Y5Co2Si (yttrium cobalt silicide) in #69, Cu-for-Co substitution (Cu_Co) (site 1 of 2), 1 out of 8 by DFT-r2SCAN → substitution energy -0.37 eV